Formula & Symmetry & Functional & Mean atomic volume [Å3/atom] \\
\hline
BaMnPbAs & Imm2 & GGA-PBE & 29 \\